{"formula": "NbAs₂(001) (C2/m)/MoS₂(0001) (P6₃/mmc) contact", "xc": "r2SCAN+rVV10 with HSE06 band edges", "remark": "this method failed a lab check: a barrier's change between two metals on one substrate", "Ec − EF at the interface [eV]": 0.495, "EF − Ev at the interface [eV]": 0.951}
{"formula": "Ti₂N(210) (P4₂/mnm)/SrAl₄O₇(100) (C2/c) contact", "xc": "r2SCAN+rVV10 with HSE06 band edges", "remark": "this method failed a lab check: a barrier's change between two metals on one substrate", "Ec − EF at the interface [eV]": 0.354, "EF − Ev at the interface [eV]": 5.24}
{"formula": "ZrMo₂(110) (Fd3̄m)/YNbO₄(010) (C2/c) contact", "xc": "r2SCAN+rVV10 with HSE06 band edges", "remark": "this method failed a lab check: a barrier's change between two metals on one substrate", "Ec − EF at the interface [eV]": 1.02, "EF − Ev at the interface [eV]": 4.16}
{"formula": "Ca on AlGaAs2(001)", "xc": "r2SCAN with HSE06 band edges", "remark": "this method failed a lab check: a barrier's change between two contacts on one III–V crystal; this method failed a lab check: a barrier's change between two nitrides or other such compounds on Si or Ge", "Ec − EF at the interface [eV]": 0.155, "EF − Ev at the interface [eV]": 1.58}
{"formula": "ML WS₂ contacted by TaN(100)", "xc": "r2SCAN+rVV10 with HSE06 band edges", "remark": "this method failed a lab check: a barrier's change between two contacts, against spectra", "Ec − EF at the interface [eV]": 0.365, "EF − Ev at the interface [eV]": 1.70}
{"formula": "VIr₃(110) (Pm3̄m)/InSb(110) (F4̄3m) contact", "xc": "r2SCAN+rVV10 with HSE06 band edges", "remark": "this method failed a lab check: a barrier's change between two metals on one substrate", "Ec − EF at the interface [eV]": -0.176, "EF − Ev at the interface [eV]": 0.265}
{"formula": "Hf₃Ge(110) (P4₂/n)/Cu₃NbS₄(110) (P4̄3m) contact", "xc": "r2SCAN+rVV10 with HSE06 band edges", "remark": "this method failed a lab check: a barrier's change between two metals on one substrate", "Ec − EF at the interface [eV]": 0.645, "EF − Ev at the interface [eV]": 1.93}
{"formula": "Pmmn Cu3Ge(100) on P-3m1 Rb2PtC2(11-20)", "xc": "r2SCAN+rVV10 with HSE06 band edges", "remark": "this method failed a lab check: a barrier's change between two metals on one substrate", "Ec − EF at the interface [eV]": 0.502, "EF − Ev at the interface [eV]": 0.986}
{"formula": "NbSi₂ on top of SiGe(001)", "xc": "r2SCAN with HSE06 band edges", "Ec − EF at the interface [eV]": 0.696, "EF − Ev at the interface [eV]": 0.338}
{"formula": "InTaO₄(1̄11) (wolframite structure) with a CuAu(101) overlayer", "xc": "r2SCAN+rVV10 with HSE06 band edges", "Ec − EF at the interface [eV]": 2.18}
{"formula": "Cu(110) (Fm3̄m)/B₆P(101̄1) (R3̄m) contact", "xc": "r2SCAN+rVV10 with HSE06 band edges", "remark": "this method failed a lab check: a barrier's change between two metals on one substrate", "Ec − EF at the interface [eV]": 1.65, "EF − Ev at the interface [eV]": 1.55}
{"formula": "monolayer WSe2 on Sn(101)", "xc": "r2SCAN+rVV10 with HSE06 band edges", "remark": "this method failed a lab check: a barrier's change between two contacts, against spectra", "Ec − EF at the interface [eV]": 0.940, "EF − Ev at the interface [eV]": 0.809}
{"formula": "Ir on top of Cd₂SeTe(001)", "xc": "r2SCAN with HSE06 band edges", "remark": "this method failed a lab check: a barrier's change between two contacts on one III–V crystal; this method failed a lab check: a barrier's change between two nitrides or other such compounds on Si or Ge", "Ec − EF at the interface [eV]": 0.102, "EF − Ev at the interface [eV]": 0.995}
{"formula": "MoB(001) (I4₁/amd)/SrZn₂As₂(0001) (P3̄m1) contact", "xc": "r2SCAN+rVV10 with HSE06 band edges", "remark": "this method failed a lab check: a barrier's change between two metals on one substrate", "Ec − EF at the interface [eV]": 0.186, "EF − Ev at the interface [eV]": 0.902}
{"formula": "Ni₃Si(100) (Pm3̄m)/Y₂SiO₅(201̄) (C2/c) contact", "xc": "r2SCAN+rVV10 with HSE06 band edges", "remark": "this method failed a lab check: a barrier's change between two metals on one substrate", "Ec − EF at the interface [eV]": 2.74, "EF − Ev at the interface [eV]": 3.82}
{"formula": "Ag(100) (Fm3̄m)/SrIn₂O₄(100) (Pnma) contact", "xc": "r2SCAN+rVV10 with HSE06 band edges", "remark": "this method failed a lab check: a barrier's change between two metals on one substrate", "Ec − EF at the interface [eV]": 1.00, "EF − Ev at the interface [eV]": 2.49}
{"formula": "Pt(111) (Fm3̄m)/ZrO₂(111) (Fm3̄m) contact", "xc": "r2SCAN+rVV10 with HSE06 band edges", "remark": "this method failed a lab check: a barrier's change between two metals on one substrate", "Ec − EF at the interface [eV]": 2.29, "EF − Ev at the interface [eV]": 2.70}
{"formula": "Ni₃Sn₄(100) (C2/m)/BaCu₂S₂(100) (Pnma) contact", "xc": "r2SCAN+rVV10 with HSE06 band edges", "remark": "this method failed a lab check: a barrier's change between two metals on one substrate", "Ec − EF at the interface [eV]": 1.43, "EF − Ev at the interface [eV]": 0.598}
{"formula": "WB₂(0001) (P6₃/mmc)/MgTiO₃(0001) (R3̄) contact", "xc": "r2SCAN+rVV10 with HSE06 band edges", "remark": "this method failed a lab check: a barrier's change between two metals on one substrate", "Ec − EF at the interface [eV]": 0.558, "EF − Ev at the interface [eV]": 4.71}
{"formula": "W₂C(010) (Pbcn)/Sr₂Si(100) (Pnma) contact", "xc": "r2SCAN+rVV10 with HSE06 band edges", "remark": "this method failed a lab check: a barrier's change between two metals on one substrate", "Ec − EF at the interface [eV]": 0.209, "EF − Ev at the interface [eV]": 0.583}
{"formula": "SrTl(111) (Pm3̄m)/Zn₂PN₃(100) (Cmc2₁) contact", "xc": "r2SCAN+rVV10 with HSE06 band edges", "remark": "this method failed a lab check: a barrier's change between two metals on one substrate", "Ec − EF at the interface [eV]": 2.33, "EF − Ev at the interface [eV]": 1.89}
{"formula": "PtSi on InAs(001)", "xc": "r2SCAN with HSE06 band edges", "remark": "this method failed a lab check: a barrier's change between two contacts on one III–V crystal; this method failed a lab check: a barrier's change between two nitrides or other such compounds on Si or Ge", "Ec − EF at the interface [eV]": -0.379, "EF − Ev at the interface [eV]": 0.629}
{"formula": "Ni₃Sn₄(201̄) (C2/m)/ScAl₃C₃(0001) (P6₃/mmc) contact", "xc": "r2SCAN+rVV10 with HSE06 band edges", "remark": "this method failed a lab check: a barrier's change between two metals on one substrate", "Ec − EF at the interface [eV]": 0.321, "EF − Ev at the interface [eV]": 0.409}
{"formula": "Al(110) (Fm3̄m)/Si₃N₄(101̄0) (P31c) contact", "xc": "r2SCAN+rVV10 with HSE06 band edges", "remark": "this method failed a lab check: a barrier's change between two metals on one substrate", "Ec − EF at the interface [eV]": 3.78, "EF − Ev at the interface [eV]": 2.37}